Simulation summary

Q: What does r2SCAN give for Ga2In2ScN5 (space group #44)?
A: The hole mass (harmonic mean over directions) is 0.621 m_e.

Task: estimate the PBEsol result for FeNbP (space group #216).
Answer: hole mass (harmonic mean over directions) 0.881 m_e, shear modulus (Hill average) 113.5 GPa, Young's modulus (Hill average) 292.3 GPa, elastic constant C11 383.1 GPa and elastic constant C12 153.1 GPa

Task: estimate the rVV10 result for ZnYPS (space group #166).
Answer: hole mass (harmonic mean over directions) 0.362 m_e, shear modulus (Hill average) 23.14 GPa, Young's modulus (Hill average) 59.34 GPa, elastic constant C11 117.1 GPa and elastic constant C12 39.75 GPa

Q: What does r2SCAN give for Fr2CaH4 (space group I4/mmm)?
A: The hole mass (harmonic mean over directions) is 0.928 m_e.

Task: estimate the PBEsol+D3(BJ) result for CsBeBr3 (space group Cmc21).
Answer: hole mass (harmonic mean over directions) 1.670 m_e

Q: What does LDA give for Bi2CaS4 (space group #166)?
A: The hole mass (harmonic mean over directions) is 0.374 m_e, the shear modulus (Hill average) is 30.43 GPa, the Young's modulus (Hill average) is 75.51 GPa, the elastic constant C11 is 107.7 GPa and the elastic constant C12 is 31.49 GPa.

Task: estimate the PBEsol result for CoNbSi (space group #216).
Answer: hole mass (harmonic mean over directions) 0.549 m_e, shear modulus (Hill average) 115.0 GPa, Young's modulus (Hill average) 291.7 GPa, elastic constant C11 363.7 GPa and elastic constant C12 132.4 GPa

Q: What does WC give for Cd3Mg2SeS4 (space group #8)?
A: The hole mass (harmonic mean over directions) is 0.416 m_e.

Q: What does MS0 give for Sc2Ag2CdMgTe6 (space group #1) (remark: doubtful)?
A: The hole mass (harmonic mean over directions) is 0.826 m_e.

Task: estimate the r2SCAN result for Ag2CrInO4 (space group C2/m) (remark: not the ground state; doubtful).
Answer: hole mass (harmonic mean over directions) 4.431 m_e

Q: What does r2SCAN+rVV10 give for Li2SOH2 (space group #31)?
A: The hole mass (harmonic mean over directions) is 0.904 m_e and the energy of mixing from LiOH and LiSH in the Ama2 structure is 26.08 meV/atom.

Task: estimate the rSCAN result for Sr4TeS3 (space group #221).
Answer: hole mass (harmonic mean over directions) 0.472 m_e